Calculated properties

In6Ga2SeS7 (space group Pm, monoclinic)
functional: DD-r2SCANH with spin-orbit coupling
smallest vertical gap relative to the band gap Eg, both from DD-r2SCANH: 0.35 eV

MgPtSi (space group Pnma, orthorhombic)
functional: r²SCAN
E_f: -0.8 eV per atom

PrCd3P3 (space group P63/mmc), temperature: 600
functional: self-consistent phonons (a learned potential corrected by r2SCAN, on DFT's structure as the potential relaxed it when warm)
lowest static mode wavenumber in the superlattice at 600 K from SCPH using an r2SCAN-corrected machine-learned force field: 17 cm^-1
lowest static phonon frequency among unit-cell-doubling modes at 600 K from SCPH using an r²SCAN-corrected interatomic potential: 35 cm^-1
static frequency of the lowest Γ-point optical phonon at 600 K from SCPH with an r2SCAN-corrected potential: 17 cm^-1
vibrational anharmonicity σ at 600 K calculated by SCPH with an r2SCAN-corrected machine-learning force field: 0.36
volume at 600 K from SCPH with an r2SCAN-corrected machine-learned potential: 24.60 Å^3/atom
vibrational free energy F_vib at T = 600 K (SCPH, r²SCAN-corrected ML potential): -179.2 meV atom⁻¹

Co3Ge4Si3 (space group Im-3m, cubic)
functional: r²SCAN
incompressibility: 155 GPa

Ca2TiO4(110) (space group I4/mmm, tetragonal)
functional: r²SCAN
remark: may be polar
surface energy: 2.7 J/m^2

K2LaAg(BO3)2 (space group P21/c, monoclinic)
functional: r²SCAN
incompressibility: 60 GPa

Mg14Ti7O12N9 (space group P-3m1, trigonal)
functional: r²SCAN
elastic modulus (E): 369 GPa

AcSb2S (space group Cmcm, orthorhombic)
functional: r2SCAN+D4
net magnetic moment μ: 0.0 μB/atom

KTmMo2O8 (space group Pbcn, orthorhombic)
functional: HSE06, without spin-orbit coupling
remark: 4f levels left out
theoretical absorber energy bandgap (Eg) in the photodiode: 5.14 eV

In7Se2S7 (space group C2/m), element: Se, hole: whole
functional: r2SCAN, with a whole hole
Se K-edge energy at the first inflection point (full core hole): 12676.5 eV
full-core-hole first-peak position in Se 1s XAS: 12681.7 eV
Se K-edge XANES first-peak cross section (full core hole): 0.0203 Mb
position of the selenium K-edge absorption maximum in the full core-hole (FCH) approximation: 12681.7 eV

tungsten ditelluride (space group R-3m, rhombohedral)
functional: r2SCAN+rVV10
theoretical density: 9.32 g/cm^3
decomposition energy ΔEd (compound minus competing phases): 37 meV atom⁻¹
cohesive energy (E_coh): 4.55 eV per atom
lab value: WTe2 (orthorhombic, Pmn21): density = 9.43 g/cm³ (298 K)

Sn3GeTe4 (space group R3m)
functional: r2SCAN+rVV10
modulus of rigidity: 23 GPa
elastic modulus (E): 58 GPa